First-principles data

At the DFT-r2SCAN level, an O atom (bonded to 2 In, 1 Ga and 1 Zn; 2.90 Å from the defect) at interstitial H (charge -1; as H on metal; nearest metals Zn at 1.7 Å, In at 1.8 Å, Ga at 2.9 Å, Zn at 3.0 Å and In at 3.2 Å) in glassy InGaZnO₄ (remark: such values missed their lab check; a learned potential made the glass; usually not the lowest form at this charge; includes a lasting rearrangement of the glass) shows a ¹⁷O quadrupolar coupling constant C_Q of -2.56 MHz and a ηQ of 0.39.